Calculated properties

At the r²SCAN level, RaYbSi₄N₇ (P6₃mc) shows an electron mass (in the ab plane) of 26 m_e.